Computed values

- polar Pca2_1 HfO2(001) slab between the Ti faces of two TiN(111) electrodes shorted together, thickness 4 cation planes, NaCl-type TiN strained to the film, abrupt single-domain model, cubic fluorite as the polarization reference, plane index starting at the interface that P points away from: r2SCAN+rVV10 (remark: not checked against measurements) out-of-plane polar shift between the cation and anion sublattices at cation layer 2 0.28 Å, out-of-plane polar shift between the cation and anion sublattices at cation layer 3 0.29 Å
- reaction (EtCp)* → cyclo[C(CHCH3)CHCHCHCH]* + H* on Si-terminated CoSi2(111): RPBE//rev-vdW-DF2 (remark: not checked against measurements) Δ_rE for separately adsorbed species 0.11 eV
- N2H4 adsorbed on bare θ-TaN(0001), ending in Ta, coverage 1.12 per nm², intact: rev-vdW-DF2 (remark: the same calculation in r2SCAN+rVV10 missed its lab check; the surface is metastable, as it has a lower form; at best metastable, as a reacted form is lower in r2SCAN+rVV10) adsorption energy (negative if bound) -1.86 eV
- initially bare GaN(10-10), after adsorbing 6.1 F per nm², 0.99 nm² cell: RPBE//r2SCAN+rVV10 (remark: a rebuilt layer, which a real surface needn't reach) surface-modification-induced change in vacuum level relative to the electrostatic potential at the slab center 1.73 eV
- clean strained-Si (001) surface (2×1, +1.5% in-plane strain), reaction Si2H6(g) → SiH3* + SiH3* (dissociative adsorption; the two halves go to the two atoms of one dimer) at whichever two nearby dimer atoms give the lowest path (bare Si and bare Si), surface cell area 2.44 nm²: transition-state theory on rev-vdW-DF2//r2SCAN+rVV10 (remark: r2SCAN+rVV10 missed its lab check on barriers; a lower path may exist) log10 of the surface reaction rate constant in s⁻¹, starting from the adsorbed state, at 800 °C 10.0, log10 of the surface reaction rate constant in s⁻¹, starting from the adsorbed state, at 1000 °C 10.4
- baddeleyite-type HfO2, interstitial nickel, charge -1, spin 1/2, about C1 symmetry, nucleus: Hf with 7 O at 2.10 to 2.26 Å and 1 Ni at 2.71 Å, 2.71 Å from the atom with the most spin: PBEsol on HSE06 geometries (remark: hardly checked against measurements for such a metal; this charge is never the stable one; the orbital term is left out, and may be large; the isotropic part lacks core polarization) Hf-177 isotropic HFCC -4.72 MHz, ¹⁷⁷Hf dipolar HFC A_dip (A∥ = A_iso + 2A_dip) 1.92 MHz
- N at the Σ13 (320)[001] symmetric tilt grain boundary in fcc Cu, one solute atom per 0.69 nm²: RPBE (remark: the same calculation in r2SCAN missed its lab check) energy change on moving the solute from an interstitial site in bulk Cu to the most stable segregation site -0.60 eV
- protonolysis reaction Al(CH3)3(g) + HI(g) → Al(CH3)2I(g) + CH4(g): ωB97M-V//ωB97X-D3(BJ) reaction enthalpy ΔH_r (298 K) -159.1 kJ mol⁻¹, Gibbs free energy change for the reaction at 100 °C and 1 bar -157.3 kJ mol⁻¹, Gibbs free energy change for the reaction at 200 °C and 1 bar -156.8 kJ mol⁻¹, Gibbs free energy change for the reaction at 300 °C and 1 bar -156.1 kJ mol⁻¹, Gibbs free energy change for the reaction at 400 °C and 1 bar -155.2 kJ mol⁻¹
- hydrogenated amorphous silicon carbide (SiC:H) with 42% H (modelled as Si40C44H60), one H2O molecule, at one cell's lowest site, centred 2.94 Å from the nearest atom of the undisturbed glass, closest contact H to H 2.05 Å, at rest: r2SCAN+rVV10 (remark: the glass is a bond-switching model) maximum guest harmonic frequency in the frozen-host approximation 3810 cm^-1, 2nd highest harmonic normal-mode frequency of the gas species with the glass network fixed 3710 cm^-1, harmonic wavenumber ν̃ of the 3rd highest guest mode in a rigid glass matrix 1600 cm^-1, 4th highest harmonic frequency of the guest (host atoms fixed) 280 cm^-1, 5th highest harmonic frequency of the guest (host atoms fixed) 210 cm^-1, 6th highest harmonic frequency of the guest (host atoms fixed) 170 cm^-1
- Mg-doped layered hexagonal ZnO (50% of cation sites, layers held flat), on a wurtzite-phase (0001) template at -3% epitaxial strain, single quasirandom Zn24Mg24O48 supercell: r2SCAN+rVV10 CN_eff(Zn) 3.1, average first-shell bond length of Zn 1.848 Å, CN_eff(Mg) 3.9, average first-shell bond length of Mg 1.904 Å, CN_eff(O) 3.5, average first-shell bond length of O 1.875 Å
- H-terminated GaN(0001) apart from the reaction site, reaction NH2* + H* → NH3(g) (recombinative desorption) at two neighbouring top atoms (Al-NH2 and Ga-H), H adatoms at 0.75 per surface atom, 1.05 nm² cell: HSE06-D3(BJ)//r2SCAN+rVV10 (remark: r2SCAN+rVV10 missed its lab check on barriers) activation energy E_a 1.46 eV, reverse barrier from the adsorbed products 0.50 eV, maximum uphill energy along the full pathway through desorption, from any state to any later one 3.16 eV
- Ga vacancy near the interface of Al2O3 on GaN(0001), 0.8 Å into the GaN from interface 1, the Ga face, (0001), of GaN against Al2O3, at a site bonded to 3 N + 1 O, Fermi level at the VBM of GaN, against α-Ga: HISS (remark: one site in one model; a broken-symmetry spin state; a hybrid's energy for a metal is a doubtful reference; not checked against measurements) E^f (q = 0) 7.32 eV